crystal & system & theory & remark & ¹¹⁵In NQCC (C_Q) [MHz] \\
\hline
reduced-density amorphous InGaZnO4 (ρ = 5.53 g cm⁻³) & In atom (bonded to 5 O at 2.04 to 2.30 Å), quenched sample no. 5, free of defects & r2SCAN with semicore states & such values missed their lab check, which had only other elements; a learned potential made the glass & 181 \\